{"compound": "AlRu₂Ta", "space_group": "P4/mmm", "method": "DFT (PBEsol)", "V/N [Å^3/atom]": 14.4}
{"compound": "TaTiSi₂", "space_group": "Immm", "method": "DFT (PBEsol)", "V/N [Å^3/atom]": 14.8}
{"compound": "GeSi₂N₄", "space_group": "P2₁/m", "method": "DFT (PBEsol)", "V/N [Å^3/atom]": 11.1}
{"compound": "Hf₂SrBaO₆", "space_group": "P4/mmm", "method": "DFT (PBE)", "V/N [Å^3/atom]": 14.5}